First-principles data

PET-OMAD-S (machine-learned potential) predicts that Ti4RuAg (P4/mmm) has a volume of 15.8 Å³ per atom.
r2SCAN+SOC gives the (11-20) surface of La2AgIn3 (P3m1) (4.9 Å film) a calculated band gap of 0.00 eV.
r2SCAN gives Na substituting for Si (site 2 of 2) in 4H-SiC (P63mc) (1 in 16) a net spin moment of the cell of 1 μB and a largest spin moment on one atom of 0.203 μB.
MACE-MPA-0 (machine-learned potential) predicts that a gallium atom occupying an antimony lattice site in tetragonal Ni4La2SbAs3 (P-4m2) (1 out of 4) has a substitution energy of -0.41 eV.
r2SCAN gives the monoclinic NiPd2Pt2Fe4(100) surface (C2/m) (21.5 Å slab) a density of states within about 0.2 eV of the Fermi level of 0.640 states/eV per atom, a spin polarisation near the Fermi level of -55.35 % and a largest spin moment on one atom of 3.309 μB.
HSE06 gives the cubic ZnCuNiRh(110) surface (F-43m) (6.1 Å slab) (remark: doubtful) a work function of 4.56 eV.
r2SCAN+rVV10 predicts that a neutral Te vacancy (site 1 of 3) in PdTa2Te6 (C2/m) (27-atom cell, from the pure elements) has a formation energy of 2.73 eV.
optB86b-vdW gives the (010) surface of Ru4Ni (Immm) (7.4 Å film) (remark: doubtful: it includes the strain energy of another functional's geometry) a surface energy of 3.28 J/m².